{"formula": "orthorhombic Al3As2P", "sg": "Cmc21, orthorhombic", "xc": "DFT (r2SCAN)", "remark": "doubtful: it includes the strain energy of another functional's geometry", "E_mix (ref. AlP and AlAs, both P63mc) [meV per atom]": 2.241}